Compound  Space group  System  Method  Remark  Calculated lowest direct band-gap energy E_dir [eV]
Sr₂Sn₂O₅Te  I422, #97  at 2 GPa  r²SCANh  doubtful: the k-points may have missed a band edge, or a crossing of bands  0.233